## zinc-blende InP (F-43m), N on P's site next to O on P's site, charge 0, spin 1/2, about Cs symmetry, nucleus: In with 1 N at 2.25 Å and 2 P at 2.63 Å, with the most spin
PBEsol on HSE06 geometries results
net spin on the atom (in its Voronoi cell): 0.252 electrons

## ferroelectric orthorhombic hafnium oxide, substitutional Y impurity at the Hf site paired with a substitutional Ta impurity at the Hf site, charge -1, spin 1/2, about C1 symmetry, nucleus: O with 3 Hf at 2.13 to 2.25 Å and 1 Ta at 2.14 Å, 2.14 Å from the atom with the most spin
r2SCAN on HSE06 geometries results
remark: the electron may be partly the host's own
net spin on the atom (in its Voronoi cell): 0.039 electrons

## C-type yttrium oxide, substitutional Si impurity at the Y site, charge +2, spin 1/2, on the Y site with 6 O at a mean 2.28 Å, about C1 symmetry, nucleus: Si with 4 O at 1.68 to 1.69 Å, part of the defect, 2.97 Å from the atom with the most spin
r2SCAN on HSE06 geometries results
net spin on the atom (in its Voronoi cell): -0.003 electrons

## germanium, N–vacancy pair, at the measured lattice, charge 0, spin 1/2, about Cs symmetry, nucleus: Ge with 3 Ge at 2.45 to 2.47 Å, with the most spin
PBEsol on HSE06 geometries results
remark: probably depends on the cell's size; sensitive to the k-mesh
net spin on the atom (in its Voronoi cell): 0.218 electrons

## gallium phosphide, Ga vacancy paired with a substitutional Te impurity at the P site, charge +1, spin 3/2, about C3v symmetry, nucleus: P with 4 Ga at 2.36 Å, 3.79 Å from the atom with the most spin, mean of 6 alike
DD-PBE0 on HSE06 geometries results
remark: the ground state is unsure
net spin on the atom (in its Voronoi cell): 0.048 electrons

## HfSiO4 (I41/amd), Ti on Hf's site next to a vacancy of Hf, charge -1, spin 1/2, about C1 symmetry, nucleus: Si with 4 O at 1.61 to 1.69 Å, 1.69 Å from the atom with the most spin
PBEsol on HSE06 geometries results
remark: this charge is never the stable one
net spin on the atom (in its Voronoi cell): -0.004 electrons

## hexagonal lanthanum oxide, substitutional Sr impurity at the La site paired with a substitutional F impurity at the O site, charge +1, spin 1/2, on the O site with 6 La at a mean 2.73 Å, about C1 symmetry, nucleus: La with 7 O at 2.31 to 2.83 Å, 2.83 Å from the atom with the most spin
DD-PBE0 on HSE06 geometries results
remark: a lower, rearranged state exists
net spin on the atom (in its Voronoi cell): -0.002 electrons

## HfZrO4 (Pc), La on Hf's site next to Y on Hf's site, polar orthorhombic phase, Hf and Zr in alternate (001) planes, charge -1, spin 1/2, about C1 symmetry, nucleus: La with 8 O at 2.29 to 2.98 Å, part of the defect, 2.29 Å from the atom with the most spin
r2SCAN on HSE06 geometries results
remark: this charge is never the stable one
net spin on the atom (in its Voronoi cell): 0.035 electrons

## alpha-quartz silica, substitutional Os impurity at the Si site, charge +2, spin 1, about C2 symmetry, nucleus: Si with 4 O at 1.58 to 1.74 Å, 3.25 Å from the atom with the most spin, mean of 2 alike
HSE06 results
remark: the ground state is unsure
net spin on the atom (in its Voronoi cell): 0.006 electrons
net s spin on the atom (in its PAW sphere): 0.001 electrons
net p spin on the atom (in its PAW sphere): 0.002 electrons
net d spin on the atom (in its PAW sphere): 0.002 electrons

## zircon-type ZrSiO₄, substitutional F impurity at the O site, charge 0, spin 1/2, about Cs symmetry, nucleus: Si with 4 O at 1.63 to 1.64 Å, 3.65 Å from the atom with the most spin
HSE06 results
remark: this charge is never the stable one
net spin on the atom (in its Voronoi cell): 0.002 electrons
net s spin on the atom (in its PAW sphere): 0.001 electrons
net p spin on the atom (in its PAW sphere): 0.001 electrons
net d spin on the atom (in its PAW sphere): 0.001 electrons

## rutile SnO2 (P42/mnm), Y on Sn's site, charge +1, spin 1, about C2v symmetry, nucleus: Sn with 6 O at 2.06 to 2.07 Å, 3.7 Å from the atom with the most spin, mean of 2 alike
DD-PBE0 on HSE06 geometries results
net spin on the atom (in its Voronoi cell): 0.000 electrons

## β-gallium oxide (C2/m), substitutional Ir impurity at the Ga site, charge +2, spin 1, on the Ga site with 6 O at a mean 2.00 Å, about Cs symmetry, nucleus: Ir with 6 O at 1.91 to 2.01 Å, part of the defect and with the most spin
DD-PBE0 on HSE06 geometries results
net spin on the atom (in its Voronoi cell): 1.217 electrons

## 3C-SiC (F-43m), Co on Si's site, 3C polytype, charge 0, spin 1/2, about Cs symmetry, nucleus: Si with 4 C at 1.88 to 1.90 Å, 3.08 Å from the atom with the most spin, mean of 2 alike, the lower in isotropic coupling's size of 2 such
r2SCAN on HSE06 geometries results
net spin on the atom (in its Voronoi cell): 0.002 electrons

## alpha-quartz GeO2 (P3121), Al on Ge's site next to F on O's site, charge +1, spin 1/2, about C1 symmetry, nucleus: F with 1 Al at 1.77 Å and 1 Ge at 1.88 Å, part of the defect, 2.87 Å from the atom with the most spin
HSE06 results
remark: HSE06, which gave the structure, may spread the hole too far
net spin on the atom (in its Voronoi cell): -0.001 electrons

## zinc-blende GaAs (F-43m), O on As's site next to S on As's site, charge +1, spin 1/2, about Cs symmetry, nucleus: As with 4 Ga at 2.45 to 2.47 Å, 10.12 Å from the atom with the most spin
r2SCAN on HSE06 geometries results
remark: this charge is never the stable one
net spin on the atom (in its Voronoi cell): 0.004 electrons

## baddeleyite (zirconia), substitutional Ru impurity at the Zr site, charge 0, spin 1, about C1 symmetry, nucleus: Zr with 7 O at 2.06 to 2.30 Å, 3.34 Å from the atom with the most spin
PBEsol on HSE06 geometries results
net spin on the atom (in its Voronoi cell): 0.003 electrons

## aluminum nitride, substitutional Hf impurity at the Al site paired with a substitutional C impurity at the N site, charge +1, spin 1/2, about C3v symmetry, nucleus: Hf with 3 N at 2.02 to 2.03 Å and 1 C at 2.09 Å, part of the defect, 2.09 Å from the atom with the most spin
r2SCAN on HSE06 geometries results
net spin on the atom (in its Voronoi cell): 0.128 electrons

## gallium nitride, substitutional Ru impurity at the Ga site, charge -1, spin 2, about Cs symmetry, nucleus: Ru with 4 N at 2.13 to 2.16 Å, part of the defect and with the most spin
DD-PBE0 on HSE06 geometries results
remark: the ground state is unsure
net spin on the atom (in its Voronoi cell): 2.998 electrons

## beta-silicon nitride, substitutional Hg impurity at the Si site, charge 0, spin 1, about Cs symmetry, nucleus: Si with 4 N at 1.71 to 1.74 Å, 4.19 Å from the atom with the most spin, mean of 2 alike
DD-PBE0 on HSE06 geometries results
net spin on the atom (in its Voronoi cell): -0.001 electrons

## silicon, substitutional Sb dopant paired with a substitutional S dopant, charge 0, spin 1/2, about C3v symmetry, nucleus: Si with 4 Si at 2.35 to 2.36 Å, 3.86 Å from the atom with the most spin, mean of 3 alike
r2SCAN on HSE06 geometries results
remark: the cell is far too small for this state
net spin on the atom (in its Voronoi cell): 0.011 electrons

## h-boron nitride, substitutional Si impurity at the B site paired with a substitutional O impurity at the N site, at the measured lattice, charge -1, spin 1/2, about C1 symmetry, nucleus: Si with 2 N at 1.76 to 1.78 Å, part of the defect and with the most spin
HSE06 results
remark: this charge is never the stable one
net spin on the atom (in its Voronoi cell): 0.487 electrons
net s spin on the atom (in its PAW sphere): 0.027 electrons
net p spin on the atom (in its PAW sphere): 0.192 electrons
net d spin on the atom (in its PAW sphere): 0.010 electrons

## zinc-blende Si₀.₅Ge₀.₅ (F4̄3m), substitutional Zn impurity at the Si site, an ordered alloy, charge -1, spin 1/2, about Cs symmetry, nucleus: Si with 4 Ge at 2.40 Å, 6.02 Å from the atom with the most spin, mean of 2 alike
r2SCAN on HSE06 geometries results
remark: probably depends on the cell's size
net spin on the atom (in its Voronoi cell): 0.012 electrons

## alpha-Al2O3 (R-3c), C on Al's site next to La on Al's site, charge 0, spin 1/2, about C1 symmetry, nucleus: La with 10 O at 2.11 to 2.97 Å, part of the defect, 3.17 Å from the atom with the most spin
DD-PBE0 on HSE06 geometries results
net spin on the atom (in its Voronoi cell): 0.004 electrons